First-principles data

an optimally tuned hybrid (PBE-based) gives NaZrReH6 [F-43m] an optimally tuned short-range exact-exchange fraction of 10.2 % and a spatial spread of the Wannier orbital on which the hybrid functional is tuned of 3.12 Å².

DFT (r2SCAN) predicts that CCe$_{2}$N$_{2}$Ru [Immm, No. 71] has a r2SCAN resistivity of a square wire of width 8 nm at 300 K of 11.9 μΩ cm.

r2SCAN+rVV10 gives Ba$_{2}$NaO [I4/mcm, No. 140] a mean atomic volume of 44.3 Å^3/atom.

hybrid DFT (HSE06) predicts that Bi$_{3}$O$_{6}$Y [Ia$\bar{3}$, No. 206] has a computed band gap of 3.58 eV.

r2SCAN+D4 gives arsenic triiodide [P6$_{3}$/mmc, No. 194] a closest approach in energy of the top valence band to the next lower band around the VBM of 0.12 eV, a minimum eigenvalue of the hole effective-mass tensor of 0.75 m_e, a highest hole effective mass in any crystal direction of 6.92 m_e, a vertical energy spacing from the valence band edge to the next band below of 0.37 eV and a limited conduction-band density-of-states mass of 3.85 m_e.

DFT (r2SCAN) gives O$_{3}$RbTiTl [Cmcm, No. 63] a computed band gap of 3.26 eV.

DFT (r2SCAN) gives Ga$_{2}$Mg$_{2}$Sr [I4/mmm, No. 139] an intrinsic resistivity at 300 K of 14.3 μΩ cm.

DFT (r2SCAN) predicts that Al$_{4}$Ir$_{2}$PtRh [P4/mmm, No. 123] has a formation energy from the elements of -1.04 eV per atom.

the Bethe-Salpeter equation (on r2SCAN's bands, from G0W0's gap) predicts that AlO(OH) [Pmn21] (gap: G0W0) has a computed energy of the lowest optically active exciton (with E$_{g}$ from G0W0) of 8.96 eV.

DFT (r2SCAN) gives LiNiSi$_{2}$ [Fm$\bar{3}$m, No. 225] a mean atomic volume of 11.9 Å^3/atom.

r2SCAN+D4 gives BHg$_{2}$O$_{3}$ [P$\bar{1}$, No. 2] a mean atomic volume of 16.1 Å^3/atom.

DFT (PBE) gives gallium(I) tetrachloroaluminate [I4$_{1}$/a, No. 88] (compare: mixture) an electronic band gap at the PBE level of 4.20 eV.